Within HSE06, hexagonal LaRh3Ga2 intermetallic in No. 191 (remark: doubtful) is found to have a density of electronic states g(E) within roughly 0.2 eV on either side of the Fermi level of 0.447 states/eV per atom.
rhombohedral AgCuBr6 (silver copper bromide) in No. 148 was studied in PBEsol+SOC, where its density of electronic states g(E) within roughly 0.2 eV on either side of the Fermi level equals 1.087 states/eV per atom.
tetragonal Ta5NbRh2 intermetallic in No. 115 was studied in r2SCAN, where its density of electronic states g(E) within roughly 0.2 eV on either side of the Fermi level equals 0.464 states/eV per atom.
Ti2GaN in R3m was studied in PBEsol, where its density of electronic states g(E) within roughly 0.2 eV on either side of the Fermi level equals 0.463 states/eV per atom, its average electron speed at the Fermi level equals 3.320 10⁵ m/s, its shear modulus (VRH average) equals 116.9 GPa, its VRH-averaged elastic modulus E equals 285.2 GPa, its C11 equals 326.8 GPa and its C12 equals 83.02 GPa.
rhombohedral Nb2Ru3Co intermetallic in No. 166 was studied in r2SCAN, where its density of electronic states g(E) within roughly 0.2 eV on either side of the Fermi level equals 1.178 states/eV per atom, its shear modulus (VRH average) equals 103.1 GPa, its VRH-averaged elastic modulus E equals 274.4 GPa, its C11 equals 416.8 GPa, its C12 equals 231.0 GPa and its C13 equals 171.9 GPa.
orthorhombic Ta6MoW3 intermetallic in No. 38 was studied in r2SCAN, where its density of electronic states g(E) within roughly 0.2 eV on either side of the Fermi level equals 0.812 states/eV per atom.
HfV3C2N2 in P3m1 (on the lattice of HfTa3C2N2) was studied in r2SCAN-L, where its density of electronic states g(E) within roughly 0.2 eV on either side of the Fermi level equals 0.560 states/eV per atom, its spin polarization around the Fermi energy equals 39.81 % and its maximum local spin moment equals 1.071 Bohr magnetons.
Within SG4, tetragonal ZrCuGa2 intermetallic in No. 123 (at 1.5 GPa) is found to have a density of electronic states g(E) within roughly 0.2 eV on either side of the Fermi level of 0.346 states/eV per atom and an average electron speed at the Fermi level of 6.071 10⁵ m/s.
trigonal TaV2SiC4 in No. 156 (at 4.5 GPa) was studied in LDA, where its density of electronic states g(E) within roughly 0.2 eV on either side of the Fermi level equals 0.493 states/eV per atom.
orthorhombic CaLaCu intermetallic in No. 63 (on the lattice of CaLaNi) was studied in PBEsol, where its density of electronic states g(E) within roughly 0.2 eV on either side of the Fermi level equals 1.199 states/eV per atom.
Within AM05, TiNbGaAl in Pmmm (+2% biaxial strain in the (100) plane, other dimensions held) is found to have a density of electronic states g(E) within roughly 0.2 eV on either side of the Fermi level of 0.592 states/eV per atom and an average electron speed at the Fermi level of 4.613 10⁵ m/s.
orthorhombic Mn2SnSe4 (manganese tin selenide) in No. 65 was studied in r2SCAN+rVV10, where its density of electronic states g(E) within roughly 0.2 eV on either side of the Fermi level equals 0.059 states/eV per atom and its maximum local spin moment equals 4.436 Bohr magnetons.
Within LDA, trigonal Sn2Si3C4Ge in No. 156 is found to have a density of electronic states g(E) within roughly 0.2 eV on either side of the Fermi level of 0.104 states/eV per atom.
rhombohedral LuAuF6 (lutetium gold fluoride) in No. 148 (on the lattice of YAuF6) was studied in PBEsol+U, where its density of electronic states g(E) within roughly 0.2 eV on either side of the Fermi level equals 0.751 states/eV per atom.
tetragonal Nb2MoCu intermetallic in No. 123 was studied in AM05, where its density of electronic states g(E) within roughly 0.2 eV on either side of the Fermi level equals 0.815 states/eV per atom and its average electron speed at the Fermi level equals 3.425 10⁵ m/s.
RhPdO2 in R-3m (-2% uniaxial strain along [11-20]) was studied in HSE06, where its density of electronic states g(E) within roughly 0.2 eV on either side of the Fermi level equals 0.089 states/eV per atom, its strain energy Es equals 3.082 meV per atom and its uniaxial stress (tension positive) equals -4.151 GPa.
trigonal TaWS3Se in No. 156 was studied in HISS+SOC, where its density of electronic states g(E) within roughly 0.2 eV on either side of the Fermi level equals 0.229 states/eV per atom.
monoclinic Au2Cu2In intermetallic in No. 12 was studied in rMS-RPBEl, where its density of electronic states g(E) within roughly 0.2 eV on either side of the Fermi level equals 0.291 states/eV per atom.
Within rVV10, trigonal WZrS2Se2 in No. 156 is found to have a density of electronic states g(E) within roughly 0.2 eV on either side of the Fermi level of 0.311 states/eV per atom.
Within HSE06, tetragonal Sc3TiIn4 intermetallic in No. 139 is found to have a density of electronic states g(E) within roughly 0.2 eV on either side of the Fermi level of 0.286 states/eV per atom, a spin polarization around the Fermi energy of 45.22 % and a maximum local spin moment of 1.550 Bohr magnetons.
cubic CaCd2In intermetallic in No. 225 (on the lattice of CaAg2In) was studied in r2SCAN, where its density of electronic states g(E) within roughly 0.2 eV on either side of the Fermi level equals 0.296 states/eV per atom.
tetragonal Pb2CaAsBr2Cl in No. 123 was studied in HSE06, where its density of electronic states g(E) within roughly 0.2 eV on either side of the Fermi level equals 0.056 states/eV per atom, its shear modulus (VRH average) equals 17.66 GPa, its VRH-averaged elastic modulus E equals 45.61 GPa, its C11 equals 82.54 GPa, its C12 equals 16.52 GPa and its C13 equals 12.30 GPa.
1T-TiTe2 in P-3m1 (+4.5% shear strain between [1-100] and [11-20]) was studied in LDA, where its density of electronic states g(E) within roughly 0.2 eV on either side of the Fermi level equals 0.490 states/eV per atom, its average electron speed at the Fermi level equals 4.483 10⁵ m/s, its strain energy Es equals 5.770 meV per atom and its shearing stress (τ) equals 1.617 GPa.
hexagonal TaAuAl intermetallic in No. 189 was studied in HSE06, where its density of electronic states g(E) within roughly 0.2 eV on either side of the Fermi level equals 0.432 states/eV per atom.
rhombohedral CdSnTe2 (cadmium tin telluride) in No. 166 was studied in PBEsol, where its density of electronic states g(E) within roughly 0.2 eV on either side of the Fermi level equals 0.182 states/eV per atom.
monoclinic Ga2PbTe4 (gallium lead telluride) in No. 12 was studied in AM05, where its density of electronic states g(E) within roughly 0.2 eV on either side of the Fermi level equals 0.221 states/eV per atom.
rhombohedral Cr2GaC (chromium gallium carbide) in No. 160 was studied in HSE06, where its density of electronic states g(E) within roughly 0.2 eV on either side of the Fermi level equals 0.277 states/eV per atom and its average electron speed at the Fermi level equals 4.499 10⁵ m/s.
trigonal Ti4V2C3 (titanium vanadium carbide) in No. 157 was studied in mBEEF, where its density of electronic states g(E) within roughly 0.2 eV on either side of the Fermi level equals 0.987 states/eV per atom.
tetragonal CaAu2Sn2 intermetallic in No. 139 was studied in r2SCAN+rVV10, where its density of electronic states g(E) within roughly 0.2 eV on either side of the Fermi level equals 0.316 states/eV per atom.
rhombohedral TiZrPbSe6 (titanium zirconium lead selenide) in No. 146 was studied in r2SCAN+rVV10, where its density of electronic states g(E) within roughly 0.2 eV on either side of the Fermi level equals 0.637 states/eV per atom.
Within TM, tetragonal La2PSb in No. 123 (on the lattice of La2AsSb) is found to have a density of electronic states g(E) within roughly 0.2 eV on either side of the Fermi level of 0.097 states/eV per atom.
tetragonal LaRhNiGa2 intermetallic in No. 119 (on the lattice of SrRhNiGa2) was studied in r2SCAN, where its density of electronic states g(E) within roughly 0.2 eV on either side of the Fermi level equals 0.640 states/eV per atom, its Drude ħω_p (rms average over x, y and z) equals 4.255 eV, its basal-plane Drude plasma energy ħω_p equals 3.421 eV, its ωp ∥ c equals 5.559 eV, its directionally averaged resistivity–mean free path product equals 13.32 10⁻¹⁶ Ω m² and its basal-plane ρλ equals 18.39 10⁻¹⁶ Ω m².